Simulation summary

Calculations on Lu$_4$SeS$_3$ [Cmmm] (same cell size and shape as Sc$_4$SeS$_3$) with PBEsol yield a N(E) within ~0.2 eV of E$_F$ of 0.320 states/eV per atom.

Calculations on Sc4O [Cmce] with SevenNet-0 (machine-learned potential) (remark: doubtful: it relaxed to a cell whose proportions differ from the given one's by over 8%) yield an average volume per atom of 18 Å³ per atom.

With PBEsol, we obtain for Ta$_3$Pt$_5$ [Cmmm] a ΔH$_f$ of -0.6 eV per atom.

Calculations on CaCu [P6$_3$/mmc] with HSE06 (remark: doubtful) yield a N(E) within ~0.2 eV of E$_F$ of 0.425 states/eV per atom.